Computed values

1. adsorbate-free Au(111) surface, ordered monolayer of the alcohol C18H38O (R-OH → RO* + ½ H2, R = octadecyl), 3.92 molecules per square nanometre, with 2 in the computational cell: BEEF-vdW on rev-vdW-DF2 geometries (remark: not checked against measurements; without the herringbone reconstruction) reaction energy per molecule relative to the uncoated surface and gas-phase molecules (negative = favorable) 0.07 eV, bare-substrate work function 5.39 eV
2. amorphous Si3N4 with 4.3 NH2 and 4.3 NH per nm², etch step (*N)3Si(NH2) + HF(g) + HF(g) → (*N)3SiF + HF(g) + NH3(g) (HF replacing NH2, with a second HF as the proton's relay), at the Si that starts bonded to N at 1.72, N at 1.75, N at 1.77 and N at 1.77 Å, whose 1.72 Å bond breaks, 1.16 nm² cell: rev-vdW-DF2//r²SCAN+rVV10 (remark: r2SCAN+rVV10 missed its lab check on barriers; a higher saddle may lie on the way; a proton is already shared or passed in the adsorbed state; its edge-sharing tetrahedra may be unusually reactive; one patch of a glass that a learned potential made; one site of one small amorphous model; the saddle covers only a later part of the step; the surface is metastable, as it has a lower form) E(TS) − E(adsorbed reactants) 1.13 eV
3. amorphous oxide of Ga and Zn in the atomic ratio 2:1, O atom (bonded to 2 Ga and 1 Zn; 3.56 Å from the defect) at interstitial H (charge -1; as H on metal; nearest metals Ga at 1.6 Å, Ga at 2.7 Å, Zn at 2.8 Å, Zn at 3.0 Å and Ga at 3.0 Å): DFT (r2SCAN) (remark: such values missed their lab check; a learned potential made the glass; usually not the lowest form at this charge; includes a lasting rearrangement of the glass) ¹⁷O quadrupolar coupling constant C_Q 4.56 MHz, asymmetry parameter of the nuclear quadrupole interaction 0.47
4. hexagonal TaN (P6̄2m, No. 189), vacancy-assisted Au migration, substitutional on the Ta site, paired with V_Ta: RPBE on r²SCAN geometries (remark: not checked against measurements; activation energies built on it missed their lab check) energy barrier for migration parallel to [001] 3.80 eV, upper bound on the migration barrier for three-dimensional diffusion 5.58 eV, energy of the highest solute–vacancy exchange transition state above the lowest-energy solute–vacancy pair 3.80 eV
5. H-terminated Si(100)-(2×1) with one H per dimer atom, reaction Si-H* + SiH3(NMe2) → Si-SiH3* + HNMe2 (ligand exchange on a hydrogen-ended surface), in-plane supercell area of 1.18 nm²: HSE06-D3(BJ)//r²SCAN+rVV10 (remark: not checked against measurements) E(TS) − E(adsorbed reactants) 0.83 eV, transition-state energy relative to the separated reactants 0.34 eV, activation barrier for the reverse reaction, starting from the adsorbed products 0.72 eV, overall energy barrier including desorption (largest rise from any state to a subsequent one) 0.83 eV
6. N_2O≡Si• dangling bond with added H, near the Si₂N₂O/Si(001) interface, 3.4 Å into the a-Si₂N₂O from interface 2: hybrid DFT (HSE06) (remark: one site in one model; a lower structure may be missing; not checked against measurements) H binding energy, EF at the center of the Si band gap, reference interstitial H 4.5 Å into amorphous Si₂N₂O, positive when bound -0.63 eV, hydrogen binding energy relative to the interstitial 4.5 Å inside amorphous Si₂N₂O, with the Fermi level at the silicon conduction band minimum (positive if bound) 0.49 eV
7. amorphous Ga-Zn oxide (Ga:Zn = 5:1), O atom (neighbours Ga at 1.90 Å (which has 3 O), Ga at 1.92 Å (4 O), Ga at 1.95 Å (5 O); 6.61 Å from the defect) at an O vacancy (charge +1; the missing O was bonded to 4 Ga; nearest metals Ga at 1.8 Å, Ga at 2.0 Å, Ga at 2.2 Å, Ga at 2.4 Å and Ga at 3.0 Å): DFT (r2SCAN) (remark: a learned potential made the glass; this form is never the stable one in HSE06) Ns↑ − Ns↓ in the atom's PAW sphere 0.010 electrons, on-site p spin magnetisation within the PAW radius 0.059 electrons
8. hydroxylated rutile SnO2(110), with 4.7 terminal OH and 4.7 bridging OH per nm², ordered monolayer of the aminosilane C12H29NSi (O-H* + R-SiMe2(NMe2) → O-SiMe2R* + HNMe2, R = octyl): rev-vdW-DF2 (remark: this kind of calculation missed its lab check; sensitive to the slab's thickness) packing density with the lower energy per molecule (2.33 vs. 3.11) 2.33 molecules/nm²